{"compound": "a Si dangling bond (backed by three Si) near the interface of SiO2 on Si(001) under 1.5% biaxial tension", "system": "0.9 Å into the Si from interface 2", "method": "HSE", "remark": "one site in one model; one charge is only metastable; this method failed its lab check", "vertical trap level ET − EV(Si) for charge +1 → 0 [eV]": 0.01, "reorganization energy in the final charge state, q = +1 → 0 [eV]": 0.20, "vertical trap level ET − EV(Si) for charge 0 → +1 [eV]": -0.31, "reorganization energy in the final charge state, q = 0 → +1 [eV]": 0.11, "configuration coordinate displacement ΔQ for the +1/0 transition [amu^½ Å]": 2.0}
{"compound": "an O vacancy near the interface of HfO2/SiO2 on Si(001)", "system": "2.2 Å into the amorphous SiO2 from interface 1, the upper (001) face of Si against SiO2, at a site bonded to 2 Si", "method": "HSE", "remark": "one site in one model; one charge is only metastable; not converged with the cell's size; this method missed its lab check; includes rebonding", "vertical trap level ET − EV(Si) for charge +2 → +1 [eV]": 1.33, "reorganization energy in the final charge state, q = +2 → +1 [eV]": 2.22, "configuration coordinate displacement ΔQ for the +2/+1 transition [amu^½ Å]": 18.0}